## GaN (P63mc, #186), B4 structure, fully relaxed (pure) shear in the (10-10)[-12-10] system
RPBE results
true shear stress (at 1.4% shear strain): 1.44 GPa
true shear stress (at 3.5% shear strain): 3.57 GPa
true shear stress (at 7% shear strain): 6.98 GPa
true shear stress (at 10.5% shear strain): 10.1 GPa
true shear stress (at 14% shear strain): 12.9 GPa
true shear stress (at 17.5% shear strain): 15.2 GPa